Computed values

[HSE06] 4H-SiC (space group P63mc), vanadium (V, which isn't a vacancy) on Si's site next to a vacancy of Si, in its lowest form at each charge (remark: the spin is unsure; not checked against measurements): formation energy change ΔE_form at the VBM for defect charge -3 and a -1.5% hydrostatic change in cell volume = 148 meV, formation energy change ΔE_form at the VBM for defect charge -3 and a +1.5% hydrostatic change in cell volume = -162 meV, formation energy at -2% (001) biaxial strain relative to the unstrained crystal, charge state -3, Fermi level at the valence band maximum = 206 meV, formation energy at +2% (001) biaxial strain relative to the unstrained crystal, charge state -3, Fermi level at the valence band maximum = -890 meV, change in defect formation energy at -1% strain under uniaxial stress along [100] for charge state -3, most favorable orientation, Fermi level at the VBM = -130 meV, change in defect formation energy at +1% strain under uniaxial stress along [100] for charge state -3, most favorable orientation, Fermi level at the VBM = -252 meV
[HSE06] m-ZrO₂, (Fᵢ–Cl_O) defect complex, in its lowest form at each charge (remark: not checked against measurements): formation energy change ΔE_form at the VBM for defect charge +2 and a -1.5% hydrostatic change in cell volume = 310 meV, formation energy change ΔE_form at the VBM for defect charge +2 and a +1.5% hydrostatic change in cell volume = -297 meV, formation energy at -2% (001) biaxial strain relative to the unstrained crystal, charge state +2, Fermi level at the valence band maximum = -49 meV, formation energy at +2% (001) biaxial strain relative to the unstrained crystal, charge state +2, Fermi level at the valence band maximum = -146 meV, ΔE^f (q = +2, EF = Ev, σ ∥ [100], ε = -1%) = 61 meV, ΔE^f (q = +2, EF = Ev, σ ∥ [100], ε = +1%) = -53 meV
[HSE06] zircon-type HfSiO₄, (P_Si–Al_Si) defect complex, in its lowest form at each charge (remark: not checked against measurements): ΔE^f (q = 0, hydrostatic, ΔV/V0 = -1.5%) = 62 meV, ΔE^f (q = 0, hydrostatic, ΔV/V0 = +1.5%) = -64 meV, strain-induced shift in formation energy under -2% in-plane biaxial strain on (001), charge state q = 0 = 59 meV, strain-induced shift in formation energy under +2% in-plane biaxial strain on (001), charge state q = 0 = -72 meV, E_form(ε = -1%) − E_form(ε = 0), uniaxial σ ∥ [100], q = 0, lowest-energy orientation = 14 meV, E_form(ε = +1%) − E_form(ε = 0), uniaxial σ ∥ [100], q = 0, lowest-energy orientation = -17 meV
[HSE06] hexagonal GaN, (Fe_Ga–As_N) defect complex, in its lowest form at each charge (remark: not checked against measurements): formation energy change ΔE_form at the VBM for defect charge -1 and a -1.5% hydrostatic change in cell volume = 353 meV, formation energy change ΔE_form at the VBM for defect charge -1 and a +1.5% hydrostatic change in cell volume = -346 meV, formation energy at -2% (001) biaxial strain relative to the unstrained crystal, charge state -1, Fermi level at the valence band maximum = 686 meV, formation energy at +2% (001) biaxial strain relative to the unstrained crystal, charge state -1, Fermi level at the valence band maximum = -837 meV, change in defect formation energy at -1% strain under uniaxial stress along [100] for charge state -1, most favorable orientation, Fermi level at the VBM = 72 meV, change in defect formation energy at +1% strain under uniaxial stress along [100] for charge state -1, most favorable orientation, Fermi level at the VBM = -164 meV